Calculated properties

## gas-phase dissociative ionization e⁻ + Al(NEt2)2 → Al(NEt2)⁺ + NEt2 + 2 e⁻
B2GP-PLYP-D3(BJ)//ωB97X-D3(BJ) results
remark: not checked against measurements
0 K thermochemical limit for the reaction: 9.55 eV

## SbCl3 + Cl⁺ + 2e⁻ channel in the electron ionization of gas-phase SbCl4
ωB97M-V//ωB97X-D3(BJ) results
remark: not checked against measurements
0 K thermochemical limit for the reaction: 13.86 eV

## the gas-phase dissociative ionization e⁻ + VCl2 → VCl⁺ + Cl + 2 e⁻
ωB97M-V//ωB97X-D3(BJ) results
remark: not checked against measurements
0 K thermochemical limit for the reaction: 12.13 eV

## the gas-phase ion-pair formation e⁻ + S(OH)(OEt) → S(OH)⁻ + OEt⁺ (rearranged) + e⁻
r²SCAN-D4//ωB97X-D3(BJ) results
remark: not checked against measurements
0 K thermochemical limit for the reaction: 7.50 eV

## the gas-phase dissociative ionization e⁻ + TiOF → TiO + F⁺ + 2 e⁻
PBE0-D3(BJ)//ωB97X-D3(BJ) results
remark: not checked against measurements
0 K thermochemical limit for the reaction: 23.11 eV

## ion-pair production in the gas phase (e + CoClBr2 → CoClBr⁺ + Br⁻ + e)
ωB97M-V//ωB97X-D3(BJ) results
remark: not checked against measurements
0 K thermochemical limit for the reaction: 8.38 eV

## the gas-phase dissociative ionization e⁻ + TiPhCl3 → TiPhCl2 + Cl⁺ + 2 e⁻
r²SCAN-D4//ωB97X-D3(BJ) results
remark: not checked against measurements
0 K thermochemical limit for the reaction: 17.48 eV

## ion-pair production in the gas phase (e + SiHBrI2 → SiHI2⁺ + Br⁻ + e)
ωB97M-V//ωB97X-D3(BJ) results
remark: not checked against measurements
0 K thermochemical limit for the reaction: 7.84 eV

## the gas-phase ion-pair formation e⁻ + InH2(NEtMe) → InH2⁻ + NEtMe⁺ (rearranged) + e⁻
r²SCAN-D4//ωB97X-D3(BJ) results
remark: not checked against measurements
0 K thermochemical limit for the reaction: 6.50 eV

## gas-phase dissociative electron attachment e⁻ + MoMeF5 → MoMeF4 + F⁻
B2GP-PLYP-D3(BJ)//ωB97X-D3(BJ) results
remark: not checked against measurements
0 K thermochemical limit for the reaction: -0.14 eV

## gas-phase dissociative ionization e⁻ + ZnMe(nPr) → ZnMe⁺ + nPr + 2 e⁻
r²SCAN-D4//ωB97X-D3(BJ) results
remark: not checked against measurements
0 K thermochemical limit for the reaction: 10.13 eV

## the gas-phase dissociative ionization e⁻ + WF5(NEt2) → WF5 + NEt2⁺ (rearranged) + 2 e⁻
PBE0-D3(BJ)//ωB97X-D3(BJ) results
remark: not checked against measurements
0 K thermochemical limit for the reaction: 8.22 eV

## the gas-phase dissociative ionization e⁻ + (SiH3)2O → SiH3 + SiH3O⁺ (rearranged) + 2 e⁻
B2GP-PLYP-D3(BJ)//ωB97X-D3(BJ) results
remark: not checked against measurements
0 K thermochemical limit for the reaction: 11.63 eV

## the gas-phase dissociative ionization e⁻ + RuCpH(CO)2 → RuCp(CO)2⁺ + H + 2 e⁻
r²SCAN-D4//ωB97X-D3(BJ) results
remark: not checked against measurements
0 K thermochemical limit for the reaction: 10.18 eV

## gas-phase dissociative ionization e⁻ + SnMe3(OCH2CF3) → SnMe2(OCH2CF3)⁺ + CH3 + 2 e⁻
B2GP-PLYP-D3(BJ)//ωB97X-D3(BJ) results
remark: not checked against measurements
0 K thermochemical limit for the reaction: 9.43 eV

## the gas-phase dissociative electron attachment e⁻ + WO2(OH)(OtBu) → WO2(OH)⁻ + OtBu
ωB97M-V//ωB97X-D3(BJ) results
remark: not checked against measurements
0 K thermochemical limit for the reaction: 2.58 eV